Formula	Space group	Case	Functional	Nearest-neighbor distance of Hf in the bulk [Å]	q_Löwdin(Hf), bulk [e]
platinum	Fm-3m	Hf solute substituting for Pt at the edge dislocation with Burgers vector 1/2⟨110⟩, Burgers vector b = 1/2⟨110⟩, ξ = ⟨112⟩, glide on (111), linear defect density of 1 per 9.6 Å	GGA-PBEsol	2.76	0.01
W	Im-3m	Hf on W's site at the 1/2⟨111⟩ edge dislocation, Burgers vector 1/2⟨111⟩, line along ⟨112⟩, glide plane (110), one defect per 7.7 Å of line	GGA-PBEsol	2.77	-0.13